{"compound": "GaAlAsSb", "space_group": "Pmm2", "system": "Sn substituting for Ga, 1 in 8", "method": "PET-OMat-S (machine-learned potential)", "substitution energy [eV]": 0.6}